orthorhombic Nb3Mo3AlSn(001) surface in Pmm2, orthorhombic was studied in r²SCAN+rVV10, where its γ_surf equals 2.75 J/m^2.